Relaxed structures from a DFT study of a neutral S atom on C's site in clean diamond(001)-2×1

They can include metastable forms and reference structures, such as a clean host or a free molecule. Learned potentials proposed many of the starting structures, and made any amorphous part.

A slab (C223H16S), relaxed in r2SCAN+rVV10 with the first 48 atoms held:
240
Lattice="10.0618 0 0 0 10.0618 0 0 0 25" pbc="T T F"
H 1.184 0 6
H 3.847 0 6
H 6.215 0 6
H 8.878 0 6
H 1.184 2.515 6
H 3.847 2.515 6
H 6.215 2.515 6
H 8.878 2.515 6
H 1.184 5.031 6
H 3.847 5.031 6
H 6.215 5.031 6
H 8.878 5.031 6
H 1.184 7.546 6
H 3.847 7.546 6
H 6.215 7.546 6
H 8.878 7.546 6
C 0.8 0 7.01
C 4.231 0 7.01
C 5.831 0 7.01
C 9.262 0 7.01
C 0.8 2.515 7.01
C 4.231 2.515 7.01
C 5.831 2.515 7.01
C 9.262 2.515 7.01
C 0.8 5.031 7.01
C 4.231 5.031 7.01
C 5.831 5.031 7.01
C 9.262 5.031 7.01
C 0.8 7.546 7.01
C 4.231 7.546 7.01
C 5.831 7.546 7.01
C 9.262 7.546 7.01
C 1.258 1.258 7.785
C 3.773 1.258 7.785
C 6.289 1.258 7.785
C 8.804 1.258 7.785
C 1.258 3.773 7.785
C 3.773 3.773 7.785
C 6.289 3.773 7.785
C 8.804 3.773 7.785
C 1.258 6.289 7.785
C 3.773 6.289 7.785
C 6.289 6.289 7.785
C 8.804 6.289 7.785
C 1.258 8.804 7.785
C 3.773 8.804 7.785
C 6.289 8.804 7.785
C 8.804 8.804 7.785
C 2.515 1.257 8.623
C 7.547 1.257 8.623
C 2.515 3.774 8.623
C 7.547 3.774 8.623
C 2.515 6.29 8.624
C 7.547 6.29 8.623
C 2.515 8.803 8.624
C 7.547 8.803 8.623
C 5.031 1.257 8.781
C 10.06 1.256 8.781
C 5.031 3.774 8.781
C 10.06 3.774 8.781
C 5.031 6.29 8.782
C 10.06 6.29 8.781
C 5.031 8.803 8.782
C 10.06 8.802 8.781
C 2.514 2.515 9.545
C 7.549 2.515 9.545
C 2.514 5.033 9.546
C 7.549 5.035 9.545
C 7.547 7.546 9.549
C 2.514 10.06 9.546
C 7.549 10.058 9.545
C 5.033 2.515 9.631
C 10.059 2.515 9.631
C 5.032 5.033 9.633
C 10.059 5.035 9.631
C 2.515 7.546 9.55
C 5.031 7.546 9.636
C 10.061 7.546 9.635
C 5.032 10.06 9.633
C 10.059 10.058 9.631
C 1.264 2.515 10.476
C 3.762 2.515 10.477
C 6.305 2.516 10.476
C 8.793 2.515 10.484
C 1.263 5.038 10.477
C 3.762 5.036 10.481
C 6.305 5.038 10.477
C 8.793 5.034 10.483
C 1.268 7.546 10.486
C 3.762 7.546 10.486
C 6.3 7.546 10.486
C 8.793 7.546 10.486
C 1.263 10.055 10.477
C 3.762 10.057 10.481
C 6.305 10.055 10.477
C 8.793 10.058 10.483
C 1.255 1.247 11.357
C 6.316 1.248 11.358
C 3.76 1.256 11.364
C 8.792 1.255 11.373
C 1.255 3.784 11.358
C 3.761 3.775 11.363
C 6.317 3.783 11.358
C 8.792 3.776 11.373
C 1.267 6.291 11.377
C 3.761 6.29 11.378
C 6.303 6.291 11.376
C 8.792 6.29 11.377
C 1.267 8.802 11.377
C 3.76 8.803 11.378
C 6.303 8.802 11.377
C 8.792 8.803 11.377
C 2.495 1.233 12.239
C 5.051 1.235 12.24
C 2.496 3.797 12.239
C 5.051 3.797 12.24
C 7.553 1.253 12.266
C 10.056 1.252 12.266
C 7.553 3.778 12.265
C 10.057 3.778 12.266
C 2.514 6.293 12.27
C 5.032 6.293 12.269
C 7.548 6.291 12.27
C 10.061 6.291 12.27
C 2.513 8.8 12.27
C 5.032 8.8 12.269
C 7.547 8.802 12.27
C 10.061 8.802 12.27
C 2.398 2.515 13.061
C 5.151 2.517 13.081
C 7.565 2.515 13.149
C 10.046 2.515 13.163
C 2.507 5.038 13.159
C 5.039 5.038 13.171
C 7.549 5.034 13.154
C 10.059 5.034 13.168
C -0.001 7.546 13.17
C 2.513 7.546 13.16
C 5.032 7.546 13.172
C 7.547 7.546 13.156
C 2.507 10.054 13.159
C 5.038 10.055 13.171
C 7.549 10.059 13.154
C 10.059 10.059 13.168
C 1.241 2.515 14.061
S 3.754 2.514 14.052
C 6.349 2.516 14.057
C 8.786 2.515 14.056
C 1.273 5.036 14.059
C 6.314 5.036 14.056
C 8.784 5.033 14.055
C 3.751 5.066 14.06
C 1.276 7.546 14.059
C 3.752 7.546 14.06
C 6.31 7.546 14.056
C 8.784 7.546 14.055
C 3.751 10.026 14.061
C 1.273 10.056 14.059
C 6.314 10.057 14.056
C 8.784 10.059 14.055
C 6.316 1.25 14.948
C 8.784 1.255 14.947
C 6.317 3.781 14.948
C 8.784 3.775 14.946
C 6.31 6.292 14.95
C 8.783 6.29 14.947
C 8.783 8.803 14.947
C 1.269 1.248 14.954
C 1.27 3.782 14.954
C 1.275 6.292 14.954
C 3.753 6.307 14.961
C 1.275 8.8 14.954
C 3.752 8.786 14.961
C 6.31 8.801 14.95
C 3.745 1.134 15.061
C 3.747 3.897 15.06
C 5.056 1.243 15.804
C 10.057 1.255 15.772
C 5.057 3.788 15.804
C 10.057 3.775 15.772
C 5.035 6.295 15.776
C 10.059 6.29 15.769
C 5.035 8.798 15.776
C 10.059 8.802 15.769
C 7.55 1.256 15.922
C 7.55 3.775 15.922
C 2.509 6.295 15.937
C 7.547 6.29 15.918
C 2.509 8.797 15.938
C 7.547 8.803 15.918
C 2.49 1.238 15.976
C 2.49 3.792 15.975
C 5.034 2.515 16.635
C 10.061 2.515 16.614
C 10.059 5.035 16.614
C 5.043 5.05 16.637
C 5.033 7.546 16.621
C 10.058 7.546 16.612
C 5.043 10.042 16.637
C 10.059 10.057 16.614
C 2.515 2.515 16.9
C 7.546 2.515 16.864
C 2.504 5.047 16.902
C 7.547 5.034 16.864
C 2.512 7.546 16.884
C 7.544 7.546 16.86
C 2.504 10.045 16.902
C 7.546 10.058 16.864
C 1.152 2.515 17.679
C 3.875 2.515 17.684
C 6.2 2.515 17.672
C 8.895 2.515 17.662
C 1.15 5.038 17.683
C 3.874 5.039 17.686
C 6.203 5.039 17.675
C 8.893 5.032 17.661
C 1.152 7.546 17.676
C 3.873 7.546 17.678
C 6.198 7.546 17.664
C 8.889 7.546 17.657
C 1.15 10.054 17.683
C 3.874 10.053 17.686
C 6.203 10.053 17.675
C 8.893 10.06 17.661
C 0.683 1.255 18.367
C 4.344 1.254 18.373
C 5.738 1.255 18.366
C 9.355 1.256 18.354
C 0.683 3.775 18.367
C 4.345 3.777 18.373
C 5.738 3.776 18.366
C 9.355 3.774 18.354
C 0.677 6.292 18.368
C 4.34 6.293 18.379
C 5.741 6.294 18.368
C 9.35 6.291 18.351
C 0.677 8.8 18.369
C 4.34 8.799 18.379
C 5.741 8.799 18.368
C 9.35 8.801 18.352

A slab (C223H16S, net moment 1.7 μB), relaxed in r2SCAN+rVV10 with the first 48 atoms held:
240
Lattice="10.0618 0 0 0 10.0618 0 0 0 25" pbc="T T F"
H 1.184 0 6
H 3.847 0 6
H 6.215 0 6
H 8.878 0 6
H 1.184 2.515 6
H 3.847 2.515 6
H 6.215 2.515 6
H 8.878 2.515 6
H 1.184 5.031 6
H 3.847 5.031 6
H 6.215 5.031 6
H 8.878 5.031 6
H 1.184 7.546 6
H 3.847 7.546 6
H 6.215 7.546 6
H 8.878 7.546 6
C 0.8 0 7.01
C 4.231 0 7.01
C 5.831 0 7.01
C 9.262 0 7.01
C 0.8 2.515 7.01
C 4.231 2.515 7.01
C 5.831 2.515 7.01
C 9.262 2.515 7.01
C 0.8 5.031 7.01
C 4.231 5.031 7.01
C 5.831 5.031 7.01
C 9.262 5.031 7.01
C 0.8 7.546 7.01
C 4.231 7.546 7.01
C 5.831 7.546 7.01
C 9.262 7.546 7.01
C 1.258 1.258 7.785
C 3.773 1.258 7.785
C 6.289 1.258 7.785
C 8.804 1.258 7.785
C 1.258 3.773 7.785
C 3.773 3.773 7.785
C 6.289 3.773 7.785
C 8.804 3.773 7.785
C 1.258 6.289 7.785
C 3.773 6.289 7.785
C 6.289 6.289 7.785
C 8.804 6.289 7.785
C 1.258 8.804 7.785
C 3.773 8.804 7.785
C 6.289 8.804 7.785
C 8.804 8.804 7.785
C 2.515 1.257 8.623
C 7.547 1.257 8.623
C 2.515 3.774 8.623
C 7.547 3.774 8.623
C 2.515 6.29 8.624
C 7.547 6.29 8.624
C 2.515 8.803 8.624
C 7.547 8.803 8.624
C 5.031 1.257 8.781
C 10.06 1.257 8.781
C 5.031 3.774 8.781
C 10.06 3.774 8.781
C 5.031 6.29 8.782
C 10.06 6.29 8.781
C 5.031 8.803 8.782
C 10.06 8.803 8.781
C 2.514 2.515 9.545
C 7.549 2.515 9.545
C 2.514 5.033 9.546
C 7.549 5.034 9.546
C 2.515 7.546 9.55
C 7.547 7.546 9.549
C 2.514 10.06 9.546
C 7.549 10.059 9.546
C 5.033 2.515 9.632
C 10.059 2.515 9.631
C 5.032 5.033 9.633
C 10.059 5.034 9.631
C 5.031 7.546 9.636
C 10.061 7.546 9.635
C 5.033 10.06 9.633
C 10.059 10.058 9.631
C 1.264 2.515 10.477
C 3.762 2.515 10.477
C 6.304 2.515 10.477
C 8.793 2.515 10.484
C 1.263 5.038 10.477
C 3.762 5.036 10.48
C 6.305 5.037 10.478
C 8.793 5.034 10.483
C 1.267 7.546 10.485
C 3.762 7.546 10.485
C 6.3 7.546 10.485
C 8.793 7.546 10.486
C 1.263 10.055 10.477
C 3.762 10.057 10.48
C 6.305 10.055 10.478
C 8.793 10.059 10.483
C 1.255 1.247 11.358
C 6.316 1.249 11.36
C 3.761 1.255 11.363
C 8.792 1.255 11.373
C 1.255 3.784 11.358
C 3.761 3.775 11.363
C 6.316 3.782 11.36
C 8.792 3.776 11.373
C 1.267 6.291 11.376
C 3.761 6.29 11.377
C 6.304 6.291 11.376
C 8.792 6.29 11.377
C 1.267 8.802 11.376
C 3.761 8.803 11.377
C 6.304 8.802 11.376
C 8.792 8.803 11.377
C 2.497 1.233 12.239
C 5.05 1.234 12.24
C 2.497 3.798 12.239
C 5.049 3.797 12.24
C 7.553 1.253 12.266
C 10.056 1.253 12.266
C 7.553 3.778 12.266
C 10.056 3.778 12.266
C 2.513 6.293 12.268
C 5.033 6.293 12.268
C 7.548 6.291 12.269
C 10.061 6.291 12.27
C 2.513 8.8 12.268
C 5.033 8.8 12.268
C 7.548 8.802 12.27
C 10.061 8.802 12.27
C 2.398 2.516 13.062
C 5.151 2.515 13.083
C 7.565 2.515 13.149
C 10.045 2.515 13.163
C 2.507 5.04 13.157
C 5.039 5.04 13.17
C 7.55 5.034 13.154
C 10.059 5.034 13.168
C 2.513 7.546 13.159
C 5.033 7.546 13.171
C 7.548 7.546 13.156
C 10.061 7.546 13.169
C 2.507 10.053 13.157
C 5.039 10.053 13.17
C 7.55 10.059 13.154
C 10.059 10.059 13.168
C 1.24 2.515 14.06
S 3.751 2.515 14.064
C 6.35 2.515 14.059
C 8.785 2.515 14.056
C 1.273 5.037 14.058
C 6.315 5.037 14.056
C 8.784 5.033 14.056
C 3.752 5.069 14.056
C 1.276 7.546 14.057
C 3.753 7.546 14.057
C 6.311 7.546 14.056
C 8.784 7.546 14.055
C 3.752 10.024 14.056
C 1.273 10.056 14.058
C 6.315 10.056 14.056
C 8.784 10.059 14.056
C 6.318 1.249 14.949
C 8.784 1.255 14.947
C 6.318 3.782 14.949
C 8.784 3.776 14.947
C 8.784 6.29 14.947
C 8.784 8.803 14.947
C 1.269 1.248 14.952
C 1.269 3.783 14.952
C 1.275 6.292 14.952
C 3.754 6.308 14.958
C 6.312 6.292 14.95
C 1.275 8.801 14.952
C 3.754 8.785 14.958
C 6.312 8.801 14.95
C 3.748 1.131 15.053
C 3.748 3.9 15.053
C 5.058 1.242 15.802
C 10.057 1.255 15.772
C 5.058 3.788 15.802
C 10.057 3.775 15.772
C 5.036 6.295 15.774
C 10.059 6.29 15.769
C 5.037 8.798 15.774
C 10.059 8.803 15.769
C 7.551 1.256 15.925
C 7.551 3.775 15.925
C 2.51 6.295 15.931
C 7.548 6.29 15.921
C 2.51 8.798 15.932
C 7.548 8.803 15.921
C 2.49 1.238 15.968
C 2.49 3.793 15.968
C -0.001 2.515 16.614
C 5.035 2.515 16.634
C 10.059 5.035 16.614
C 5.043 5.051 16.636
C 5.035 7.546 16.62
C 10.059 7.546 16.611
C 5.043 10.042 16.636
C 10.059 10.057 16.615
C 2.515 2.515 16.893
C 7.547 2.515 16.866
C 2.505 5.048 16.895
C 7.548 5.034 16.867
C 2.512 7.546 16.877
C 7.546 7.546 16.864
C 2.505 10.045 16.896
C 7.548 10.058 16.867
C 1.154 2.515 17.676
C 3.874 2.515 17.681
C 6.199 2.515 17.673
C 8.898 2.515 17.664
C 1.152 5.037 17.678
C 3.873 5.038 17.681
C 6.202 5.038 17.677
C 8.896 5.032 17.663
C 1.154 7.546 17.671
C 3.872 7.546 17.672
C 6.197 7.546 17.666
C 8.893 7.546 17.66
C 1.152 10.056 17.678
C 3.873 10.055 17.681
C 6.202 10.055 17.677
C 8.896 10.061 17.663
C 0.692 1.256 18.368
C 4.338 1.254 18.372
C 5.734 1.255 18.366
C 9.359 1.257 18.358
C 0.691 3.775 18.366
C 4.338 3.777 18.372
C 5.734 3.776 18.367
C 9.359 3.774 18.356
C 0.685 6.292 18.365
C 4.338 6.294 18.373
C 5.738 6.293 18.368
C 9.355 6.291 18.355
C 0.685 8.8 18.365
C 4.338 8.799 18.372
C 5.738 8.799 18.368
C 9.355 8.802 18.355

A slab (C223H16S, net moment 1.6 μB), relaxed in r2SCAN+rVV10 with the first 48 atoms held:
240
Lattice="10.0618 0 0 0 10.0618 0 0 0 25" pbc="T T F"
H 1.184 0 6
H 3.847 0 6
H 6.215 0 6
H 8.878 0 6
H 1.184 2.515 6
H 3.847 2.515 6
H 6.215 2.515 6
H 8.878 2.515 6
H 1.184 5.031 6
H 3.847 5.031 6
H 6.215 5.031 6
H 8.878 5.031 6
H 1.184 7.546 6
H 3.847 7.546 6
H 6.215 7.546 6
H 8.878 7.546 6
C 0.8 0 7.01
C 4.231 0 7.01
C 5.831 0 7.01
C 9.262 0 7.01
C 0.8 2.515 7.01
C 4.231 2.515 7.01
C 5.831 2.515 7.01
C 9.262 2.515 7.01
C 0.8 5.031 7.01
C 4.231 5.031 7.01
C 5.831 5.031 7.01
C 9.262 5.031 7.01
C 0.8 7.546 7.01
C 4.231 7.546 7.01
C 5.831 7.546 7.01
C 9.262 7.546 7.01
C 1.258 1.258 7.785
C 3.773 1.258 7.785
C 6.289 1.258 7.785
C 8.804 1.258 7.785
C 1.258 3.773 7.785
C 3.773 3.773 7.785
C 6.289 3.773 7.785
C 8.804 3.773 7.785
C 1.258 6.289 7.785
C 3.773 6.289 7.785
C 6.289 6.289 7.785
C 8.804 6.289 7.785
C 1.258 8.804 7.785
C 3.773 8.804 7.785
C 6.289 8.804 7.785
C 8.804 8.804 7.785
C 2.505 1.242 8.609
C 7.548 1.257 8.629
C 2.518 3.773 8.621
C 7.548 3.773 8.631
C 2.505 6.305 8.609
C 7.548 6.29 8.629
C 2.513 8.804 8.626
C 7.547 8.804 8.628
C 5.045 1.244 8.772
C -0.001 1.257 8.787
C 0.001 3.773 8.789
C 5.034 3.773 8.78
C -0.001 6.29 8.787
C 5.045 6.302 8.772
C 5.035 8.804 8.784
C 10.061 8.804 8.786
C 2.5 2.484 9.525
C 2.5 5.062 9.525
C 5.06 2.492 9.617
C 7.55 2.514 9.557
C 10.059 2.514 9.643
C 7.551 5.032 9.557
C 10.059 5.033 9.643
C 5.06 5.054 9.617
C 7.548 7.548 9.555
C 10.06 7.548 9.641
C 2.511 7.554 9.552
C 5.037 7.553 9.639
C 2.511 10.055 9.552
C 5.037 10.055 9.639
C 7.548 10.061 9.555
C 10.06 10.061 9.641
C 3.771 2.374 10.4
C 3.771 5.172 10.4
C 1.262 2.507 10.5
C 6.307 2.509 10.499
C 8.793 2.514 10.497
C 1.262 5.04 10.5
C 6.307 5.038 10.499
C 8.793 5.032 10.497
C 1.265 7.55 10.493
C 6.303 7.55 10.493
C 8.793 7.548 10.494
C 3.763 7.568 10.491
C 3.763 10.04 10.491
C 1.265 10.059 10.493
C 6.303 10.059 10.493
C 8.793 10.061 10.494
S 3.65 3.773 11.309
C 3.767 1.214 11.388
C 1.264 1.251 11.389
C 6.306 1.253 11.389
C 8.791 1.255 11.388
C 1.221 3.773 11.402
C 6.327 3.773 11.396
C 8.787 3.773 11.391
C 1.264 6.295 11.389
C 3.767 6.333 11.388
C 6.306 6.294 11.389
C 8.791 6.291 11.388
C 1.267 8.804 11.387
C 3.761 8.804 11.387
C 6.304 8.804 11.388
C 8.791 8.804 11.387
C 2.507 1.249 12.282
C 5.04 1.251 12.282
C 7.549 1.255 12.283
C 10.057 1.254 12.284
C 7.56 3.773 12.285
C 10.03 3.773 12.289
C 2.507 6.297 12.282
C 5.04 6.295 12.282
C 7.549 6.292 12.283
C 10.057 6.292 12.284
C 2.513 8.804 12.28
C 5.033 8.804 12.281
C 7.548 8.804 12.281
C 10.06 8.804 12.281
C 2.379 3.773 12.397
C 5.156 3.773 12.379
C 2.494 2.493 13.207
C 5.049 2.503 13.206
C 7.549 2.511 13.172
C 10.051 2.51 13.187
C 5.049 5.044 13.206
C 7.549 5.036 13.172
C 10.051 5.036 13.187
C 2.494 5.053 13.207
C 5.033 7.549 13.183
C 7.547 7.548 13.168
C 10.059 7.548 13.181
C 2.513 7.55 13.17
C 2.513 10.058 13.17
C 5.033 10.059 13.183
C 7.547 10.06 13.168
C 10.059 10.06 13.181
C 3.752 -0.001 14.067
C 1.259 2.503 14.089
C 3.752 2.515 14.08
C 6.321 2.504 14.085
C 8.78 2.512 14.073
C 1.26 5.044 14.089
C 3.752 5.031 14.08
C 6.321 5.043 14.085
C 8.78 5.035 14.073
C 1.274 7.549 14.069
C 3.752 7.547 14.067
C 6.312 7.548 14.069
C 8.782 7.548 14.068
C 1.274 10.06 14.069
C 6.312 10.06 14.069
C 8.782 10.06 14.068
C 1.27 1.25 14.969
C 3.752 1.254 14.963
C 6.314 1.251 14.968
C 8.78 1.254 14.963
C 1.271 3.773 14.97
C 3.751 3.773 14.966
C 6.312 3.773 14.967
C 8.78 3.773 14.962
C 1.27 6.296 14.969
C 3.752 6.292 14.963
C 6.314 6.295 14.968
C 8.78 6.292 14.963
C 1.276 8.804 14.96
C 3.752 8.804 14.958
C 6.309 8.804 14.959
C 8.781 8.804 14.959
C 5.031 1.256 15.78
C 10.056 1.253 15.784
C 5.031 3.773 15.781
C 10.055 3.773 15.783
C 5.031 6.291 15.78
C 10.056 6.293 15.784
C 5.03 8.804 15.776
C 10.059 8.804 15.778
C 2.513 1.256 15.935
C 7.546 1.253 15.937
C 2.512 3.773 15.937
C 7.545 3.773 15.936
C 2.513 6.291 15.935
C 7.546 6.293 15.937
C 2.514 8.804 15.931
C 7.545 8.804 15.933
C 5.03 2.514 16.62
C 10.057 2.514 16.621
C 5.03 5.032 16.62
C 10.057 5.032 16.621
C 5.029 7.548 16.619
C 10.058 7.549 16.621
C 5.029 10.06 16.619
C 10.058 10.059 16.621
C 2.516 2.514 16.877
C 7.542 2.514 16.878
C 2.516 5.032 16.877
C 7.542 5.032 16.878
C 2.517 7.548 16.876
C 7.543 7.548 16.878
C 2.517 10.061 16.876
C 7.543 10.06 16.878
C 1.165 0 17.675
C 3.868 -0.001 17.673
C 6.191 -0.001 17.674
C 1.164 2.514 17.675
C 3.868 2.515 17.674
C 6.191 2.515 17.675
C 8.892 2.515 17.677
C 1.164 5.032 17.675
C 3.868 5.031 17.674
C 6.191 5.031 17.675
C 8.892 5.031 17.677
C 1.165 7.547 17.675
C 3.868 7.547 17.673
C 6.191 7.547 17.674
C 8.893 7.549 17.678
C 8.893 10.059 17.678
C 0.696 1.257 18.362
C 4.334 1.257 18.364
C 5.725 1.257 18.364
C 9.364 1.256 18.359
C 0.694 3.773 18.359
C 4.333 3.773 18.365
C 5.725 3.773 18.365
C 9.362 3.773 18.363
C 0.696 6.29 18.362
C 4.334 6.29 18.364
C 5.725 6.29 18.364
C 9.364 6.29 18.359
C 0.696 8.804 18.361
C 4.333 8.804 18.365
C 5.724 8.804 18.365
C 9.363 8.804 18.366

A slab (C223H16S), relaxed in r2SCAN+rVV10 with the first 48 atoms held:
240
Lattice="10.0618 0 0 0 10.0618 0 0 0 25" pbc="T T F"
H 1.184 0 6
H 3.847 0 6
H 6.215 0 6
H 8.878 0 6
H 1.184 2.515 6
H 3.847 2.515 6
H 6.215 2.515 6
H 8.878 2.515 6
H 1.184 5.031 6
H 3.847 5.031 6
H 6.215 5.031 6
H 8.878 5.031 6
H 1.184 7.546 6
H 3.847 7.546 6
H 6.215 7.546 6
H 8.878 7.546 6
C 0.8 0 7.01
C 4.231 0 7.01
C 5.831 0 7.01
C 9.262 0 7.01
C 0.8 2.515 7.01
C 4.231 2.515 7.01
C 5.831 2.515 7.01
C 9.262 2.515 7.01
C 0.8 5.031 7.01
C 4.231 5.031 7.01
C 5.831 5.031 7.01
C 9.262 5.031 7.01
C 0.8 7.546 7.01
C 4.231 7.546 7.01
C 5.831 7.546 7.01
C 9.262 7.546 7.01
C 1.258 1.258 7.785
C 3.773 1.258 7.785
C 6.289 1.258 7.785
C 8.804 1.258 7.785
C 1.258 3.773 7.785
C 3.773 3.773 7.785
C 6.289 3.773 7.785
C 8.804 3.773 7.785
C 1.258 6.289 7.785
C 3.773 6.289 7.785
C 6.289 6.289 7.785
C 8.804 6.289 7.785
C 1.258 8.804 7.785
C 3.773 8.804 7.785
C 6.289 8.804 7.785
C 8.804 8.804 7.785
C 2.506 1.242 8.61
C 7.548 1.257 8.629
C 2.516 3.773 8.618
C 7.548 3.773 8.631
C 2.506 6.304 8.61
C 7.548 6.29 8.629
C 2.514 8.804 8.626
C 7.548 8.804 8.628
C 5.044 1.245 8.772
C -0.001 1.256 8.787
C 0 3.773 8.789
C 5.035 3.773 8.778
C -0.001 6.29 8.787
C 5.044 6.302 8.772
C -0.001 8.804 8.786
C 5.035 8.804 8.784
C 2.495 2.49 9.525
C 2.495 5.057 9.525
C 5.058 2.495 9.616
C 7.551 2.515 9.557
C 10.059 2.514 9.642
C 7.551 5.032 9.557
C 10.059 5.033 9.642
C 5.058 5.051 9.616
C -0.001 7.548 9.641
C 7.549 7.548 9.556
C 2.512 7.553 9.552
C 5.037 7.552 9.64
C -0.001 10.061 9.641
C 2.512 10.055 9.552
C 5.037 10.056 9.64
C 7.549 10.061 9.556
C 3.762 2.39 10.4
C 3.762 5.156 10.4
C 1.262 2.507 10.497
C 6.307 2.508 10.5
C 8.795 2.514 10.498
C 1.262 5.04 10.497
C 6.307 5.038 10.5
C 8.795 5.032 10.498
C 1.267 7.55 10.493
C 6.304 7.55 10.494
C 8.795 7.548 10.494
C 3.764 7.565 10.49
C 3.764 10.043 10.49
C 1.267 10.059 10.493
C 6.304 10.059 10.494
C 8.795 10.061 10.494
S 3.714 3.773 11.342
C 3.765 1.218 11.39
C 1.266 1.252 11.389
C 6.308 1.253 11.39
C 8.793 1.255 11.388
C 1.231 3.773 11.394
C 6.335 3.773 11.398
C 8.793 3.773 11.391
C 1.266 6.295 11.389
C 3.765 6.328 11.39
C 6.308 6.294 11.39
C 8.793 6.291 11.389
C 1.269 8.804 11.388
C 3.763 8.804 11.388
C 6.306 8.804 11.389
C 8.793 8.804 11.388
C 2.509 1.249 12.282
C 5.043 1.252 12.284
C 7.552 1.255 12.285
C 10.06 1.254 12.284
C 7.566 3.773 12.289
C 10.04 3.773 12.29
C 2.509 6.297 12.282
C 5.042 6.295 12.284
C 7.552 6.292 12.285
C 10.06 6.292 12.284
C 0 8.804 12.282
C 2.515 8.804 12.281
C 5.036 8.804 12.282
C 7.55 8.804 12.282
C 2.393 3.773 12.386
C 5.171 3.773 12.4
C 2.501 2.492 13.205
C 5.056 2.498 13.216
C 7.555 2.51 13.174
C 10.056 2.51 13.187
C 5.056 5.049 13.216
C 7.555 5.036 13.174
C 10.056 5.036 13.187
C 2.501 5.054 13.205
C 0 7.549 13.182
C 5.036 7.55 13.185
C 7.55 7.548 13.17
C 2.516 7.551 13.171
C 0 10.06 13.182
C 2.516 10.058 13.171
C 5.036 10.059 13.185
C 7.55 10.06 13.17
C 3.755 -0.001 14.068
C 1.265 2.504 14.089
C 3.756 2.514 14.084
C 6.329 2.503 14.09
C 8.785 2.512 14.075
C 1.265 5.043 14.089
C 3.756 5.032 14.084
C 6.329 5.043 14.09
C 8.785 5.035 14.075
C 1.277 7.549 14.07
C 3.755 7.547 14.068
C 6.316 7.549 14.071
C 8.785 7.548 14.07
C 1.277 10.06 14.07
C 6.316 10.06 14.071
C 8.785 10.06 14.07
C 6.32 1.25 14.972
C 1.275 1.25 14.969
C 3.756 1.253 14.966
C 8.785 1.254 14.965
C 1.275 3.773 14.97
C 3.755 3.773 14.969
C 6.319 3.773 14.972
C 8.785 3.773 14.964
C 1.275 6.296 14.969
C 3.756 6.293 14.966
C 6.32 6.296 14.972
C 8.785 6.293 14.965
C 1.279 8.804 14.961
C 3.755 8.804 14.96
C 6.314 8.804 14.962
C 8.786 8.804 14.962
C 5.036 1.255 15.782
C 10.06 1.253 15.784
C 5.037 3.773 15.784
C 10.06 3.773 15.784
C 5.036 6.291 15.782
C 10.06 6.293 15.784
C 0.001 8.804 15.78
C 5.034 8.804 15.778
C 2.517 1.255 15.936
C 7.553 1.253 15.943
C 2.516 3.773 15.938
C 7.552 3.773 15.942
C 2.517 6.291 15.936
C 7.553 6.294 15.943
C 2.518 8.804 15.931
C 7.55 8.804 15.938
C 0 2.514 16.623
C 5.035 2.514 16.622
C 0 5.033 16.623
C 5.035 5.032 16.622
C 0.001 7.549 16.623
C 5.034 7.548 16.621
C 0.001 10.059 16.623
C 5.034 10.06 16.621
C 2.517 2.514 16.879
C 7.551 2.514 16.884
C 2.517 5.032 16.879
C 7.551 5.033 16.884
C 2.518 7.548 16.877
C 7.551 7.549 16.885
C 2.518 10.06 16.877
C 7.551 10.059 16.885
C 1.166 2.515 17.675
C 3.87 2.514 17.675
C 6.196 2.514 17.678
C 8.903 2.514 17.681
C 1.166 5.032 17.675
C 3.87 5.032 17.675
C 6.196 5.033 17.678
C 8.903 5.032 17.681
C 1.167 7.548 17.675
C 3.87 7.548 17.674
C 6.196 7.548 17.678
C 8.903 7.549 17.682
C 1.167 10.06 17.675
C 3.87 10.061 17.674
C 6.196 10.06 17.678
C 8.903 10.059 17.682
C 0.699 1.257 18.363
C 4.338 1.257 18.362
C 5.724 1.257 18.364
C 9.375 1.257 18.366
C 0.699 3.773 18.363
C 4.339 3.773 18.361
C 5.723 3.773 18.363
C 9.375 3.773 18.366
C 0.699 6.29 18.363
C 4.338 6.29 18.362
C 5.724 6.29 18.364
C 9.375 6.29 18.366
C 0.702 8.804 18.367
C 4.337 8.804 18.363
C 5.724 8.804 18.366
C 9.376 8.804 18.371
